Compound & Space group & System & Theory & Isotropic part of the surface stress tensor (positive for tension) [N/m] \\
\hline
TiW4B6 & Cmmm & (010) surface, ending in B over W, W, B and B & r2SCAN & 4.6 \\